Q: What does DD-RSH-CAM give for arsenic at an interstitial site (As_i) in cuprite copper(I) oxide (remark: this charge state isn't settled)?
A: The minimum As–Cu interatomic distance in charge state +2 is 2.33 angstrom.